Simulation summary

## orthorhombic Li3Y6Al2In [Immm]
DFT (PBEsol) results
volume: 24.0 Å^3/atom